DFT results

formula, space group, case, functional, remark, result
cubic HfN, Fm-3m, "isolated [100] nanowire with a diameter of 1.02 nm, made, 32 atoms per unit cell, composition Hf16N16, T = 300 K, transport along the wire axis", RPBE on rescaled r2SCAN geometries, not checked against measurements, conductance in the ballistic limit 10.2 G₀; G_ballistic/A 0.955 ×10¹⁵ S/m²; per-area ballistic conductance ratio (G/A)/(G/A)_bulk 0.916; fraction of bulk conductivity at the same constant scattering time 0.554
tetragonal Ta2Si, I4/mcm, "isolated [100] nanowire with a diameter of 0.45 nm, made, 6 atoms per unit cell, composition Ta4Si2, T = 300 K, transport along the wire axis", PBEsol + non-self-consistent spin-orbit coupling on rescaled r2SCAN geometries, not checked against measurements, ballistic conductance G with a rigid -0.2 eV shift of the Fermi level 2.00 G₀; ballistic conductance G with a rigid -0.1 eV shift of the Fermi level 2.00 G₀; ballistic conductance G with a rigid +0.1 eV shift of the Fermi level 1.89 G₀; ballistic conductance G with a rigid +0.2 eV shift of the Fermi level 2.25 G₀
tetragonal Al3Zr, I4/mmm, "isolated [100] nanowire with a diameter of 0.62 nm, made, D0₂₃ structure, 7 atoms per repeat unit, composition Al5Zr2, 300 K, current along the wire axis", r2SCAN, "not checked against measurements; magnetic here, unlike the bulk, perhaps spuriously", conductance in the ballistic limit 3.60 G₀; G_ballistic/A 0.926 ×10¹⁵ S/m²; per-area ballistic conductance ratio (G/A)/(G/A)_bulk 2.13; fraction of bulk conductivity at the same constant scattering time 1.64; G↑/(G↑ + G↓) in the ballistic limit (↑ = majority spin) 42 %
cubic TaN, Fm-3m, "isolated [110] nanowire with a diameter of 0.78 nm, made, 14 atoms per unit cell, composition Ta7N7, T = 300 K, transport along the wire axis", r2SCAN, "not checked against measurements; magnetic here, unlike the bulk, perhaps spuriously", conductance in the ballistic limit 2.40 G₀; G_ballistic/A 0.388 ×10¹⁵ S/m²; per-area ballistic conductance ratio (G/A)/(G/A)_bulk 0.236; fraction of bulk conductivity at the same constant scattering time 0.132; G↑/(G↑ + G↓) in the ballistic limit (↑ = majority spin) 58 %
cubic Nb3Al, Pm-3n, "isolated [100] nanowire with a diameter of 0.42 nm, made, 4 atoms per unit cell, composition AlNb3, T = 300 K, transport along the wire axis", RPBE on rescaled r2SCAN geometries, not checked against measurements, ballistic conductance G with a rigid -0.2 eV shift of the Fermi level 0.969 G₀; ballistic conductance G with a rigid -0.1 eV shift of the Fermi level 0.0382 G₀; ballistic conductance G with a rigid +0.1 eV shift of the Fermi level 0.0407 G₀; ballistic conductance G with a rigid +0.2 eV shift of the Fermi level 0.983 G₀
Ni, Fm-3m, "free-standing 0.48 nm diameter [100] nanowire, 6 atoms per repeat, 300 K, current along the wire", r2SCAN on rescaled PBEsol geometries, not checked against measurements, ballistic conductance G with a rigid -0.2 eV shift of the Fermi level 3.43 G₀; ballistic conductance G with a rigid -0.1 eV shift of the Fermi level 3.08 G₀; ballistic conductance G with a rigid +0.1 eV shift of the Fermi level 2.97 G₀; ballistic conductance G with a rigid +0.2 eV shift of the Fermi level 3.00 G₀
cubic AuAl2, Fm-3m, "isolated [110] nanowire with a diameter of 1.49 nm, made, 41 atoms per unit cell, composition Al27Au14, T = 300 K, transport along the wire axis", r2SCAN, not checked against measurements; partly reconstructed from the ideal cut, ballistic conductance G with a rigid -0.2 eV shift of the Fermi level 11.0 G₀; ballistic conductance G with a rigid -0.1 eV shift of the Fermi level 10.6 G₀; ballistic conductance G with a rigid +0.1 eV shift of the Fermi level 11.8 G₀; ballistic conductance G with a rigid +0.2 eV shift of the Fermi level 12.7 G₀
cubic Mo3Al, Pm-3n, "isolated [110] nanowire with a diameter of 0.44 nm, made, 7 atoms per unit cell, composition Al2Mo5, T = 300 K, transport along the wire axis", RPBE on rescaled r2SCAN geometries, "not checked against measurements; functionals differ widely on its moments; gapped, so only thermal carriers conduct and the value is very unsure", "conductance in the ballistic limit 0.190 G₀; G_ballistic/A 0.0953 ×10¹⁵ S/m²; per-area ballistic conductance ratio (G/A)/(G/A)_bulk 0.195; fraction of bulk conductivity at the same constant scattering time 0.0654; max(Gup, G_down)/G_total in the ballistic limit 78 %"